DFT results

r²SCAN run on SrPdIn4 (space group Cmcm) finished: one-dimensional rms displacement of Sr atoms at 298 K = 0.106 Å, one-dimensional rms displacement of Pd atoms at 298 K = 0.099 Å, one-dimensional rms displacement of In atoms at 298 K = 0.116 Å
r²SCAN run on Ba2ZnSe2F2 (space group P-4m2) finished: optical permittivity ε_opt = 4.57, ionic dielectric constant ε_ion = 7.12, n = 2.14, n_max − n_min = 0.226, sub-gap reflectivity R = 0.132, clamped-ion polarisability = 21.3 Å³ per formula unit
r²SCAN run on BaCu3InS4 (space group Ama2), copper 2p core state, reference: copper, in space group 225 finished: core-level binding energy referenced to the VBM = 932.54 eV, ΔBE = -0.16 eV, initial-state core-level shift = -1.29 eV, BE shift due to core-hole screening = 1.13 eV
r²SCAN+rVV10 run on BaAu2SiSe3S (space group P1), at 300 K finished: ω at 50% κ_ph accumulation (100 nm grains) = 30 1/cm, ω at 90% κ_ph accumulation (100 nm grains) = 72 1/cm